First-principles data

## CuPSe in Pnma
r²SCAN results
Cu 3d PDOS at EF (states/eV/Cu atom): 0.092
P 3p PDOS at EF (states/eV/P atom): 0.21
Se 4p PDOS at EF (states/eV/Se atom): 0.15

## Mn₄Co₄GeSi₃ in Pm
r²SCAN results
Mn 3d PDOS at EF (states/eV/Mn atom): 0.15
Co 3d PDOS at EF (states/eV/Co atom): 0.19
Ge 4s PDOS at EF (states/eV/Ge atom): 0.018
Ge 4p PDOS at EF (states/eV/Ge atom): 0.13
Si 3p PDOS at EF (states/eV/Si atom): 0.12

## Sc₂Mn₄Ga₃C₃ in C2/c
r²SCAN results
Sc 3d PDOS at EF (states/eV/Sc atom): 0.39
Mn 3d PDOS at EF (states/eV/Mn atom): 0.55
Ga 4s PDOS at EF (states/eV/Ga atom): 0.014
Ga 4p PDOS at EF (states/eV/Ga atom): 0.14
C 2p PDOS at EF (states/eV/C atom): 0.096

## CuAs in P6₃/mmc
r²SCAN results
Cu 3d PDOS at EF (states/eV/Cu atom): 0.17
As 4s PDOS at EF (states/eV/As atom): 0.041
As 4p PDOS at EF (states/eV/As atom): 0.56